DFT results

Task: estimate the RPBE ΔSCF on r2SCAN+rVV10 geometries result for a surface Co atom (bonded to 9 Co, and to 2 F of the adsorbate; 0.1 Å above the adsorbate-free surface's top heavy atom) beside the adsorbed product of the step WF5* → WF4* + F* (earlier: WF6 dissociates at its bond to F) on bare Co(0001) (coverage 1.19 per nm²) (remark: its lab check passed, but had no case like this; its calibration, in a metal, may not carry over; the product may have lower forms; about the mean of a spin-split line).
Answer: Co 2p3/2 binding energy (referenced to the Fermi level, calibrated to one measured line) 778.15 eV